Calculated properties

Ga₅Ge (Cmmm, orthorhombic) by r²SCAN -> magnetic moment 0.00 μB per atom
Ag₂CdSiTe₃S (Cm, monoclinic) by r2SCAN+rVV10 -> magnetic moment 0.00 μB per atom
Cu2CdGeTeS3 (C2) by HSE06 -> magnetic moment 0.00 μB per atom
W₃MoS₈ (P-6m2, hexagonal) by rev-vdW-DF2 -> magnetic moment 0.00 μB per atom